Simulation summary

Q: What does DFT-r2SCAN give for Cl_{S} (7-fold site) in PtNa₂S₂ (Cmc2₁, No. 36) (1 in 12)?
A: The substitutional energy is 0.72 eV.

Q: What does GAM give for a neutral O vacancy in Ca3InO (Pm-3m) (35-atom cell, from the pure elements) (remark: doubtful: it includes the strain energy of another functional's geometry)?
A: The ΔEf is 5.29 eV.

Task: estimate the rVV10 result for TaHf₂S₃Se₃ (R3, No. 146) (remark: without LO-TO splitting).
Answer: maximum zone-center phonon frequency (no LO-TO splitting) 311 cm^-1

Task: estimate the DFT-r2SCAN result for a (110)-oriented surface of Bi₃Te₂Se₂ (C2/m, No. 12) (8.3 Å film).
Answer: γ_surf 0.24 J m⁻²

Q: What does DFT-r2SCAN give for a (010)-oriented surface of Fe₅Si (Cmmm, No. 65) (5.9 Å film) (remark: doubtful)?
A: The γ_surf is 2.76 J m⁻².

Task: estimate the DFT-r2SCAN result for the (10-10) surface of Hf6GaSb2 (P-62m) (6.5 Å film).
Answer: ⟨dNN⟩ 2.784 Å, geometric slab thickness excluding atomic radii 4.505 Å and shortest interatomic distance 2.668 Å

Task: estimate the DFT-r2SCAN result for BaCF (C2/m, No. 12).
Answer: lattice parameter along the a axis 7.712 Å, lattice parameter b 4.383 Å and unit-cell edge length c 7.663 Å

Q: What does DFT-HSE06 give for La₃B₂N₄ (Immm, No. 71)?
A: The density of states within about 0.4 eV of the Fermi energy is 0.099 states/eV per atom.

Task: estimate the DFT-PBEsol result for Si_{V} in zircon-type gadolinium orthovanadate (1 in 6).
Answer: net spin magnetisation per cell 41 μ_B and maximum atom-resolved spin moment 6.871 μ_B

Task: estimate the DFT-HSE06 result for AlGaIn₂P₄ (Amm2, No. 38).
Answer: calculated widest band gap in the vicinity of the Fermi level 1.924 eV and calculated highest occupied to lowest unoccupied eigenvalue gap 1.924 eV
In experiments on Al0.25Ga0.25In0.5P (alloy, F-43m), the band gap is 2.25 eV (disordered alloy, at direct-indirect crossover composition).

Q: What does DFT-r2SCAN give for neutral V_{Ta} in Cu₄IrTa (F4̄3m, No. 216) (24-atom cell)?
A: The density of states within about 0.4 eV of the Fermi energy is 0.535 states/eV per atom.

Q: What does DFT-PBEsol give for the (110) surface of Hf3Zn2 (P4/mmm) (6.8 Å film)?
A: The work function φ is 4.26 eV.

Task: estimate the MS0 result for Co₃Mo (Pmmn, No. 59).
Answer: magnetization M 0.60 Bohr magnetons per atom

Task: estimate the BEEF-vdW result for Ti substituting for Mg in MgO (Fm-3m) (1 in 27).
Answer: net spin magnetisation per cell 2.002 μ_B and maximum atom-resolved spin moment 1.589 μ_B

Q: What does DFT-r2SCAN give for Pd_{Si} (site 3 of 3) in 6H-carborundum (1 in 24)?
A: The substitutional energy is 5.18 eV.

Task: estimate the DFT-PBEsol result for IrRhSrGe₂ (F222, No. 22).
Answer: volume per atom 18.7 Å³ per atom

Task: estimate the DFT-PBEsol result for a (001)-oriented surface of Ni₅Si (Pmmn, No. 59) (9.8 Å film).
Answer: work function φ 4.69 eV

Task: estimate the DFT (LDA) result for Zn substituting for Ag (next to 5 Ag and 7 Au) in Au7Ag5 (C2/m) (1 in 15) (remark: doubtful: it includes the strain energy of another functional's geometry).
Answer: substitutional energy -0.25 eV

Q: What does DFT-r2SCAN give for Au₂PdTi (Pmmn, No. 59)?
A: The volume per atom is 16.2 Å³ per atom.

Task: estimate the optB88-vdW result for a neutral Sb vacancy in La2YSb2 (P4/mbm) (30-atom cell, from the pure elements) (remark: doubtful: it includes the strain energy of another functional's geometry).
Answer: ΔEf 3.76 eV

Q: What does MVS give for neutral P_{Cu} in CuZr₄P (P4/mcc, No. 124) (24-atom cell)?
A: The density of states within about 0.4 eV of the Fermi energy is 0.751 states/eV per atom.

Task: estimate the SG4 result for Li_{Ag} in chalcopyrite silver aluminium diselenide (1 in 8).
Answer: substitutional energy -1.92 eV

Task: estimate the DFT-HSE06 result for Ti12Zn3Sn (Im-3m) (remark: doubtful: it includes the strain energy of another functional's geometry).
Answer: alloy formation enthalpy from the Pm3̄m parent compounds Ti₃Sn and Ti₃Zn -3.848 meV per atom

Task: estimate the r2SCAN+rVV10 result for a (112̄0)-oriented surface of Ni₂TiZrGe₂ (R3m, No. 160) (4.0 Å film).
Answer: electron affinity 3.82 eV

Q: What does r2SCAN+SOC give for vanadium replacing Mo in Al₁₂Mo (Im3̄, No. 204) (1 in 4) (remark: doubtful)?
A: The density of states within about 0.4 eV of the Fermi energy is 0.350 states/eV per atom.

Q: What does HISS give for a (100)-oriented surface of Al₂Ga₃P₅ (C2, No. 5) (4.3 Å film)?
A: The calculated band-gap energy is 1.57 eV.

Q: What does DFT (LDA) give for a sheet of GaAlSeS (P3m1) (4 layers)?
A: The conduction-band effective mass is 0.55 m_0.

Task: estimate the r2SCAN+rVV10 result for neutral V_{Sn} in Sn₂GaFe₃ (P6/mmm, No. 191) (36-atom cell, from the pure elements) (remark: doubtful: it includes the strain energy of another functional's geometry).
Answer: ΔEf 2.21 eV

Q: What does DFT-HSE06 give for Cu_{Zn} in ZnNi₃C (Pm3̄m, No. 221) (1 in 8)?
A: The density of states within about 0.4 eV of the Fermi energy is 0.475 states/eV per atom.

Q: What does DFT-PBEsol give for CdCaBaSb₂ (Cmc2₁, No. 36)?
A: The calculated widest band gap in the vicinity of the Fermi level is 0.205 eV and the calculated highest occupied to lowest unoccupied eigenvalue gap is 0.205 eV.

Q: What does DFT-HSE06 give for a thin film exposing the (112̄0) face of HfMgAs₂ (about 8 Å thick (on the ordered crystal's own axes), with Bi for the outermost As) (remark: doubtful: this k-mesh is coarse for a metal)?
A: The work function φ is 4.22 eV.

Q: What does DFT-r2SCAN give for a two-dimensional structure of Nb₂TiSnS₈ (Cm, No. 8) (1 layer)?
A: The density of states within about 0.2 eV of the Fermi energy is 0.390 states/eV per atom.